When Tl5NpO6 (space group C2/m) is calculated with r2SCAN meta-GGA, the mean Bader charge (Tl) is 0.72 e, the mean Bader charge (Np) is 2.85 e and the mean Bader charge (O) is -1.07 e.

We ran r2SCAN+rVV10 on P1 Se4 Sr1 Tl1 (space group P21/m) and found that its mean Bader charge (Tl) is 0.62 e, its mean Bader charge (Sr) is 1.53 e, its mean Bader charge (P) is 0.51 e and its mean Bader charge (Se) is -0.67 e.